Computed values

We ran HSE06 ΔSCF on r2SCAN geometries on a Zn atom (with a share of the trapped electrons; neighbours O at 1.94 and 1.99 Å; nearest metal Ga at 2.46 Å; 3.83 Å from the defect) at interstitial H (charge -1; as a hydroxyl; nearest metals Zn at 2.7 Å, In at 2.7 Å, Ga at 3.0 Å, Ga at 3.1 Å and In at 3.2 Å) in low-density non-crystalline InGaZnO₄ (mass density 5.24 g/cm³) (remark: not checked against measurements; a learned potential made the glass; metals trap two of the electrons, and in HSE06 such forms are almost never as stable as charge +1; includes a lasting rearrangement of the glass; without the cell's charged background, about 0.2 eV higher per unit of positive charge) and found that its Zn 2p chemical shift in binding energy, referenced to the average of all Zn sites in the defect-free film is 0.63 eV.
We ran LAK ΔSCF on r2SCAN geometries on a Zn atom (neighbours O at 1.93, 1.95 and 2.00 Å; H at 1.76 Å; nearest metal Zn at 3.08 Å; 1.76 Å from the defect) at an O vacancy holding one H (charge +1; as H on metal; the missing O was bonded to 1 In and 3 Zn; nearest metals Zn at 1.9 Å, Zn at 1.9 Å, Zn at 1.9 Å, In at 2.4 Å and Zn at 3.4 Å) in amorphous phase of In-Ga-Zn-O with 1:1:4 cation stoichiometry (remark: not checked against measurements; a learned potential made the glass; without the cell's charged background, about 0.2 eV higher per unit of positive charge) and found that its Zn 2p chemical shift in binding energy, referenced to the average of all Zn sites in the defect-free film is 0.36 eV.
When a Zn atom (neighbours O at 1.82, 1.89 and 1.97 Å; nearest metal Ga at 2.81 Å; 2.3 Å from the defect) at an O vacancy (charge +2; the missing O was bonded to 4 Zn; nearest metals Zn at 2.2 Å, Zn at 2.3 Å, Zn at 2.5 Å, Zn at 2.6 Å and Zn at 2.7 Å) in amorphous phase of In-Ga-Zn-O with 1:3:6 cation stoichiometry is calculated with r2SCAN ΔSCF (remark: not checked against measurements; a learned potential made the glass; without the cell's charged background, about 0.2 eV higher per unit of positive charge), the Zn 2p chemical shift in binding energy, referenced to the average of all Zn sites in the defect-free film is 1.15 eV.
When a metal with a share of the trapped electrons at interstitial H (charge -1; with two electrons trapped on metals) in amorphous In-Ga-Zn oxide (In:Ga:Zn = 2:1:2) is calculated with r2SCAN ΔSCF (remark: not checked against measurements; a learned potential made the glass; without the cell's charged background, about 0.2 eV higher per unit of positive charge; some sites may ionize in a larger cell; most sites include a lasting rearrangement of the glass; most sites are probably less stable than at charge +1), the average Zn 2p binding energy shift for 9 sites occupied by Zn, with respect to the Zn average in the defect-free film is -0.07 eV, the Zn 2p binding energy minus its mean value in the defect-free film (minimum over 9 Zn sites) is -0.74 eV and the maximum ΔEB(Zn 2p) over 9 Zn-occupied sites, referenced to the mean for Zn in the defect-free film is 0.27 eV.